Simulation summary

With SevenNet-0 (machine-learned potential), we obtain for ordered CdS0.5Se0.25Te0.25 [Pmmm] a softest optical mode frequency at q = 0 (negative if unstable) of -77.03 1/cm.
Calculations on W2Ni [Fm-3m] with r2SCAN yield a calculated electronic band gap of 0.00 eV.
With PBE, we obtain for an ultrathin sheet of HfSSe (strained +2.25% along both in-plane axes) a hole eff. mass (directional harmonic avg.) of 0.222 mₑ, a strain energy per atom of 9.431 meV atom⁻¹ and a mean in-plane stress (σ_xx + σ_yy)/2 (negative in compression) of 1.832 N/m.
With PET-OMat-S (machine-learned potential), we obtain for Nb2HfO6 [P42/mnm] an elastic constant C44 of 75.33 GPa, a VRH Poisson's ratio of 0.303, a longitudinal sound velocity v_l (polycrystalline) of 7.067 km s⁻¹, a polycrystalline shear wave velocity of 3.757 km s⁻¹ and a θ_D from the mean sound velocity of 538.8 K.
Calculations on SrBi2O6 [P-31m] with HSE06@PBE yield a calculated smallest direct gap of 2.889 eV.
Calculations on CoNi3B2 [Fmm2] with PBE yield a mean atomic volume of 8.7 Å³ per atom.
With PBE, we obtain for GeSi2N4 [Imma] (-1.6% biaxial strain in the (001) plane) a longest center-to-vertex distance in the N coordination polyhedron of 2.007 Å and an out-of-plane strain ε_⊥ for the (001) orientation of 1.178 %.
Calculations on ordered In0.75Ga0.25Te0.5Se0.5 [P3m1] ((0001) biaxial strain, ε_∥ = +2.4%, ε_⊥ = 0) with rev-vdW-DF2 yield a strain energy per atom of 7.797 meV atom⁻¹ and an average of the two in-plane principal stresses (tension taken as positive) of 1.573 GPa.
Calculations on HfPtS4 [P2/m] (+0.8% biaxial strain in the (001) plane) with PBE0+D3(BJ) yield a calculated electronic band gap of 1.98 eV.
With SevenNet-0 (machine-learned potential), we obtain for Ba2MgS3 [P-6] a mean atomic volume of 38.9 Å³ per atom.
Calculations on LiBaAs [P-6m2] (-2.4% (0001) biaxial strain) with r2SCAN yield a mean atomic volume of 26.3 Å³ per atom.
With PET-OMat-S+D3(BJ) (machine-learned potential), we obtain for CaMgF4 [Cmc21] (at 8 gigapascals) a mean atomic volume of 11.5 Å³ per atom.
With r2SCAN, we obtain for HfO2 [C2/m] a calculated smallest direct gap of 5.686 eV. In the lab, HfO2 (phase not stated) shows a smallest direct gap of 5.9 eV.
With r²SCAN+D3(BJ), we obtain for rock-salt LiCl [Fm-3m] (-2% (001) biaxial strain) a strain energy per atom of 4.028 meV atom⁻¹ and an average of the two in-plane principal stresses (tension taken as positive) of -2.048 GPa.
Calculations on Hf3Ag [Pm-3m] with r2SCAN yield a calculated electronic band gap of 0.00 eV.
With PET-OMat-S (machine-learned potential), we obtain for MnFePt6 [P4/mmm] a modulus of rigidity (Hill average) of 77.53 GPa, a Young's modulus E in the Hill approximation of 205.3 GPa, an elastic constant C11 of 263.1 GPa, an elastic constant C12 of 161.0 GPa, an elastic constant C13 of 159.2 GPa and an elastic constant C33 of 262.2 GPa.